Computed values

Calculations on Ti3NbNi12 (P4/mmm) with r2SCAN yield an ε″ (interband, 3 eV) of 24 and an ε″ (interband, 5 eV) of 7.0. Calculations on Pt2PdSrGe2 (P-3m1) with r2SCAN yield a Pt–Ge nearest-neighbor distance of 2.48 Å, a Pd–Pt nearest-neighbor distance of 2.81 Å and a Sr–Ge nearest-neighbor distance of 3.36 Å. Calculations on NiMgSc (I4mm) with r2SCAN yield a small-sphere absorption in water over the 400–700 nm range of 21 μm²/μm³ and a small-sphere absorption in water over the 700–1350 nm range of 7.4 μm²/μm³. Calculations on AlCu4Ca2Si3 (P-4m2) with r2SCAN yield an unscreened free-carrier plasma energy ħω_p of 5.83 eV, a smallest principal Drude plasma energy ħω_p of 5.77 eV, a lowest volume plasmon energy Ep of 15.15 eV, a plasmonic quality factor −ε1/ε2 at 633 nm of 0.41, an opaque-surface solar absorptance α_sol of 37 % and a luminous transmittance T_lum for a 10 nm thin film of 40 %. With HSE06, we obtain for AuZnRbS2 (Cmme) a calculated smallest direct gap of 2.65 eV, a calculated energy gap including spin-orbit interaction of 2.40 eV and a calculated Eg^dir (with SOC) of 2.46 eV. With r2SCAN, we obtain for Zn4Ni2Y3 (C2/m) (remark: metallic, and in good metals electrons carry most of the heat) a B/G of 3.41, a longitudinal speed of sound of 4.19 km/s, a shear wave velocity of 1.93 km/s, a Debye velocity of 2.17 km/s, a ΘD of 243 K and a minimum lattice contribution to the thermal conductivity of 0.63 W m⁻¹ K⁻¹. With r2SCAN+U, we obtain for Ti2CaO4 (Pmmn) a B/G of 1.93, a longitudinal speed of sound of 7.46 km/s, a shear wave velocity of 4.13 km/s, a Debye velocity of 4.60 km/s, a ΘD of 590 K and a minimum lattice contribution to the thermal conductivity of 1.6 W m⁻¹ K⁻¹. Calculations on Na2S·5H2O (Cmcm) with r2SCAN+rVV10 yield an electron effective mass parallel to the layers of 0.41 m₀, an n-type DOS effective mass of 0.43 m₀, an effective density of states in the conduction band at 300 K of 7e+18 per cm³, an E_CB2 − E_CB1 of 1.60 eV, an effective mass of holes of 5.5 m₀ and an in-plane effective mass of holes of 3.9 m₀. Calculations on Al4Co3Fe (P4/mmm) with r2SCAN yield a reflectance (λ = 450 nm) of 43 %, a reflectance (λ = 550 nm) of 50 %, a reflectance (λ = 633 nm) of 52 % and a reflectance (λ = 650 nm) of 51 %. Calculations on SnGaCa (P63/mmc) with r2SCAN yield an ε″ (interband, 0.5 eV) of 1.8, an ε″ (interband, 0.75 eV) of 3.6, an ε″ (interband, 1 eV) of 6.3, an ε″ (interband, 1.25 eV) of 10, an ε″ (interband, 1.5 eV) of 19 and an ε″ (interband, 2 eV) of 30. With r2SCAN+rVV10, we obtain for C5H10N2O7P2 (P-1) a hole effective mass at 12 degrees from the crystallographic a direction of 4.1 m₀, an effective hole mass 9° away from the [01−1] direction of 6.8 m₀ and a hole mass 22° off the (010) normal of 18 m₀. Calculations on Pu2BiRb3O9 (C2) with r2SCAN+U yield an average Bader volume of Rb of 23.5 Å3, an average Bader volume of Bi of 18.8 Å3, an average Bader volume of Pu of 14.2 Å3 and an average Bader volume of O of 15.2 Å3. Calculations on TiFeBi2O6 (C2/c) with r2SCAN+U yield a calculated bandgap energy of 1.64 eV. With r2SCAN+rVV10, we obtain for Sr4Se3 (R-3m) a resistivity–mean free path product along the worst axis of 517 ×10⁻¹⁶ Ω m². Calculations on Bi4As3Se (Pm) with r2SCAN+rVV10 yield a calculated energy gap including spin-orbit interaction of 0.00 eV. With r2SCAN, we obtain for C40 vanadium disilicide (P6222) a principal component of the electric field gradient at the vanadium site of -2.54 ×10²¹ V/m², an asymmetry parameter of the electric field gradient at V of 0.16, a V NQCC (absolute value) of 3.19 MHz, a position of the highest-frequency peak in the vanadium NQR spectrum of 0.682 MHz, a principal component of the electric field gradient at the silicon site of -1.93 ×10²¹ V/m² and an asymmetry parameter of the electric field gradient at Si of 0.32. With r2SCAN+rVV10, we obtain for CdPSe2S (C2/m) a formation energy of -0.46 eV per atom. With r2SCAN, we obtain for Ru7Hf4Ge6 (Im-3m) a density of states at the Fermi energy including spin-orbit interaction of 0.13 per eV per atom. With r2SCAN, we obtain for Pd3NiLa3 (Imm2) an ε″ (interband, 0.5 eV) of 61, an ε″ (interband, 0.75 eV) of 39, an ε″ (interband, 1 eV) of 23, an ε″ (interband, 1.25 eV) of 21, an ε″ (interband, 1.5 eV) of 23 and an ε″ (interband, 2 eV) of 19. With r2SCAN, we obtain for Rh10As4P (R-3m) an average Bader charge of Rh of -0.09 e, an average Bader charge of As of 0.22 e and an average Bader charge of P of 0.06 e. Calculations on Sc2NiCuGa4 (Amm2) with r2SCAN yield a small-sphere absorption in water over the 400–700 nm range of 13 μm²/μm³ and a small-sphere absorption in water over the 700–1350 nm range of 4.1 μm²/μm³. Calculations on Zn4Au3Mg2 (C2/m) with r2SCAN yield a N_5d(EF) of Au in states/(eV·Au atom) of 0.036 and a N_3d(EF) of Zn in states/(eV·Zn atom) of 0.004. Calculations on c-sodium tetraselenophosphate with r2SCAN + SOC yield a r2SCAN band gap with spin-orbit coupling of 1.47 eV. With r2SCAN+rVV10, we obtain for HgKCsS2 (Cmme) an occupation n_5p per Cs atom of 6.0, a centroid of the occupied Cs 5p PDOS (E_VBM = 0) of -7.81 eV, an occupation n_3p per K atom of 6.0, a centroid of the occupied K 3p PDOS (E_VBM = 0) of -13.11 eV, an occupation n_5d per Hg atom of 9.9 and a centroid of the occupied Hg 5d PDOS (E_VBM = 0) of -6.52 eV. With r2SCAN, we obtain for GaMgBaGe2 (I-4m2) a bulk modulus of 48 GPa. Calculations on TiP2O6F2 (P-3m1) with r2SCAN+rVV10 shifted to the HSE06 gap yield a static refractive index n(0) of 1.74, an ε_inf of 3.02, an index of refraction n for 589 nm light of 1.78, a static electronic birefringence of 0.109, an optical birefringence at 589 nm of 0.125 and a V-number of 25. Calculations on Al6NbHf (P4/mmm) with r2SCAN yield an occupation n_5d per Hf atom of 3.6, a centre of gravity of the occupied Hf 5d states with respect to the Fermi energy of -2.13 eV, an occupation n_4d per Nb atom of 4.7, a centre of gravity of the occupied Nb 4d states with respect to the Fermi energy of -2.19 eV, an occupation n_3p per Al atom of 2.1 and a centre of gravity of the occupied Al 3p states with respect to the Fermi energy of -3.64 eV. With r2SCAN+U, we obtain for CrLiCl4 (Imma) a calculated smallest direct gap of 2.25 eV. Calculations on K3Se2S (P-62m) with r2SCAN+rVV10 shifted to the HSE06 gap yield a calculated absorption onset energy minus bandgap of 2.52 eV, a direct absorption onset at α = 10 μm⁻¹ of 4.43 eV, an optical absorption coefficient for vertical transitions at a wavelength of 589 nm of 0.00 per μm and an ideal solar cell efficiency for a 0.5 μm thick absorber with direct absorption only of 4.4 %. With r2SCAN, we obtain for CuYbSb (P63/mmc) a single-crystal elastic constant C11 of 144 GPa, a single-crystal elastic constant C12 of 60.7 GPa, a single-crystal elastic constant C13 of 35.6 GPa, a single-crystal elastic constant C33 of 66.7 GPa and a single-crystal elastic constant C44 of 39.6 GPa. Calculations on TbRhSb (Pnma) with r2SCAN yield a bulk modulus of 121 GPa. Calculations on SnK2SeS (P21/m) with r2SCAN+rVV10 yield an average Bader charge of K of 0.80 e, an average Bader charge of Sn of 0.66 e, an average Bader charge of Se of -1.01 e and an average Bader charge of S of -1.25 e.